Simulation summary

## cubic Al3U (space group Pm-3m, cubic)
DFT-r2SCAN results
transverse speed of sound in a polycrystal: 3.300 km/s
elastic Debye temperature: 401.4 K
measured: Debye temperature 378 K (calorimetric, compacted powder, from low-temperature T^3 term, adiabatic calorimetry)

## monoclinic MoCrY2CSi2 (space group Cm, monoclinic)
PET-OMat-S (machine-learned potential) results
remark: without LO-TO splitting
highest zone-center phonon frequency: 681 cm⁻¹

## tetragonal GaInCdGeN4 (space group I-4, tetragonal), [100] axis strained uniaxially by -3%
SOGGA11-X results
theoretical band gap: 3.64 eV

## MgTaRuCu (space group P4/nmm)
DFT-r2SCAN results
volume: 15.6 Å³ per atom

## CoCuP (space group F-43m)
PET-OMat-S (machine-learned potential) results
shear modulus (Hill average): 47.33 GPa
Young's modulus (Hill average): 129.4 GPa
elastic constant C11: 210.0 GPa
elastic constant C12: 137.9 GPa
elastic constant C44: 56.79 GPa
Poisson's ratio (Hill average): 0.367

## hexagonal MnHf3Sc3TeSe (space group P-6, hexagonal), ferromagnetic order
BEEF-vdW results
theoretical band gap: 0.00 eV

## tetragonal Ir6AgRh (space group P4/mmm, tetragonal)
HSE12s results
density of states within about 0.2 eV of the Fermi level: 0.909 states/eV per atom
shear modulus (Hill average): 157.3 GPa
Young's modulus (Hill average): 407.5 GPa
elastic constant C11: 522.9 GPa
elastic constant C12: 244.2 GPa
elastic constant C13: 241.8 GPa

## MoAlF6 (space group Fm-3m)
DFT-HSE06 results
theoretical band gap: 4.48 eV

## hexagonal Fe7Mo (space group P-6m2, hexagonal)
AM05 results
density of states within about 0.2 eV of the Fermi level: 1.097 states/eV per atom
spin polarisation near the Fermi level: -13.12 %
largest spin moment on one atom: 1.003 μB

## orthorhombic Co3Fe3Mn (space group Fmm2, orthorhombic), [010] axis strained uniaxially by +2.4%
DFT-HSE06 results
net magnetic moment: 2.62 μB per atom

## tetragonal Zn2Ru4VNb (space group P4/mmm, tetragonal), [110] axis strained uniaxially by +1%
DFT-PBEsol results
density of states within about 0.2 eV of the Fermi level: 0.637 states/eV per atom
energy relative to the unstrained cell: 1.228 meV/atom
uniaxial stress, positive in tension: 3.062 GPa

## Mg2Pt9Ru (space group P4/mmm)
DFT-r2SCAN results
elastic constant C33: 320.4 GPa
elastic constant C44: 110.7 GPa
Poisson's ratio (Hill average): 0.320
longitudinal speed of sound in a polycrystal: 4.494 km/s
transverse speed of sound in a polycrystal: 2.312 km/s
elastic Debye temperature: 312.1 K